RPBE on rescaled r2SCAN geometries run on ZrSi2 [Cmcm], phosphorus trapped by the zirconium vacancy (remark: not checked against measurements) finished: log₁₀ cv for 50% P trapping at 100 °C (cv in vacancies per host atom) = -32.9, log₁₀ cv for 50% P trapping at 400 °C (cv in vacancies per host atom) = -18.3, log₁₀ cv for 50% P trapping at 800 °C (cv in vacancies per host atom) = -11.5
RPBE on rescaled r2SCAN geometries run on NbAl3 [I4/mmm], phosphorus trapped by the aluminum vacancy, energetically preferred site on the Al sublattice (remark: not checked against measurements; includes the vacancy's move to another kind of site) finished: log₁₀ cv for 50% P trapping at 100 °C (cv in vacancies per host atom) = -70.6, log₁₀ cv for 50% P trapping at 400 °C (cv in vacancies per host atom) = -39.4, log₁₀ cv for 50% P trapping at 800 °C (cv in vacancies per host atom) = -24.9